Calculated properties

Q: What does MACE-MPA-0 (machine-learned potential) give for PdCo3Ti4 (No. 166)?
A: The c44 is 13.26 GPa, the ν (Hill average) is 0.444, the longitudinal wave speed cL in a polycrystal is 5.017 km s⁻¹, the transverse wave speed cT in a polycrystalline solid is 1.592 km s⁻¹ and the Debye temperature from elastic wave velocities is 224.1 K.

Q: What does WC give for a (100) film of ScNi2B2C (about 8 Å thick (on the ordered crystal's own axes))?
A: The density of states N(E) averaged over approximately EF ± 0.2 eV is 0.570 states/eV per atom.

Task: estimate the PBEsol result for Pd substituting for Cu (next to 12 Co, 3 Cu and 1 Nb) in TiNbCo8Cu2 (Cm) (1 in 6) (remark: doubtful: two programs disagree under PBEsol).
Answer: total spin moment per cell 21.78 μ_B

Q: What does vdW-DF-cx give for a neutral B interstitial defect in CuCa4 (No. 2) (30-atom simulation cell, Cu-rich chemical potentials) (remark: doubtful: it includes the strain energy of another functional's geometry)?
A: The defect formation energy is 0.72 eV.

Task: estimate the PET-OMAD-S (machine-learned potential) result for the (010) surface of Ta4W3 (Cm) (6.4 Å film).
Answer: specific surface energy 3.50 J/m²

Task: estimate the HSE06 result for Ir2BaAs2 (No. 139).
Answer: density of states N(E) averaged over approximately EF ± 0.2 eV 0.435 states/eV per atom

Q: What does PBEsol give for Zr replacing Y (next to 2 Au and 4 Se) in AuY5Se4 (No. 87) (1 of 20 replaced)?
A: The density of states N(E) averaged over approximately EF ± 0.4 eV is 0.422 states/eV per atom.

Q: What does PBEsol give for La4Ba (No. 139)?
A: The c33 is 36.46 GPa, the c44 is 18.42 GPa, the ν (Hill average) is 0.207, the longitudinal wave speed cL in a polycrystal is 2.565 km s⁻¹, the transverse wave speed cT in a polycrystalline solid is 1.559 km s⁻¹ and the Debye temperature from elastic wave velocities is 154.2 K.

Task: estimate the HSE06 result for a neutral He interstitial defect in Rh7Ru5 (No. 10) (24-atom simulation cell, Ru-rich chemical potentials) (remark: doubtful: it includes the strain energy of another functional's geometry).
Answer: defect formation energy 5.12 eV

Q: What does HISS give for the (0001) surface of Co3Ga2Al2 (R-3m) (6.4 Å film)?
A: The density of states N(E) averaged over approximately EF ± 0.2 eV is 0.542 states/eV per atom.

Task: estimate the GW (G0W0@HSE06) result for KTlHgSnTe4 (I222).
Answer: calculated E_gap 1.73 eV

Q: What does rev-vdW-DF2 give for a neutral missing Hf atom in HfSe5 (No. 63) (36-atom host supercell)?
A: The calculated gap between the highest occupied and lowest unoccupied levels is 0.000 eV.

Q: What does HSE06 give for In3Ni7(100) surface (No. 12) (6.5 Å thick film)?
A: The calculated E_gap is 0.00 eV.

Q: What does LDA give for the (100) surface of Cs2IrCl4Br2 (I4/mmm) (3.7 Å film)?
A: The work function φ is 5.94 eV.

Task: estimate the r2SCAN+rVV10+SOC result for a sheet of Sn2Te3 (R-3m) (2 layers).
Answer: work function φ 4.88 eV

Q: What does r2SCAN+D3(BJ) give for the (100) surface of Ru3RhAl4 (I4/mmm) (4.2 Å film)?
A: The work function φ is 4.75 eV.

Task: estimate the LDA result for a neutral Ca antisite on the Lu site in Lu2CaO4 (No. 227) (28-atom host supercell).
Answer: calculated widest band gap in the vicinity of the Fermi level 3.687 eV and calculated gap between the highest occupied and lowest unoccupied levels 0.000 eV

Q: What does PBEsol give for As substituting for Bi in tetragonal zircon BiVO4 (I41/amd) (1 in 6)?
A: The substitutional energy is 1.39 eV.

Q: What does rev-vdW-DF2 give for WRuO5(100) surface (No. 51) (3.8 Å thick film)?
A: The work function φ is 4.97 eV.

Task: estimate the r2SCAN+rVV10 result for CuAuZr (No. 187).
Answer: density of states N(E) averaged over approximately EF ± 0.4 eV 0.585 states/eV per atom

Q: What does PET-OMat-S (machine-learned potential) give for the (001) surface of PdAu6In2 (C2/m) (8.0 Å film)?
A: The specific surface energy is 0.82 J/m².

Q: What does HISS give for In replacing Tl in TlKSe2 (No. 140) (1 of 8 replaced)?
A: The calculated widest band gap in the vicinity of the Fermi level is 2.374 eV and the calculated gap between the highest occupied and lowest unoccupied levels is 2.374 eV.

Q: What does PBEsol give for the (110) surface of Pd5Ni (P4/mmm) (7.7 Å film)?
A: The work function φ is 5.17 eV.

Task: estimate the MACE-MPA-0+D3(BJ) (machine-learned potential) result for H substituting for O (4-fold site) in hexagonal La2O3 (P-3m1) (1 in 27).
Answer: substitutional energy 4.46 eV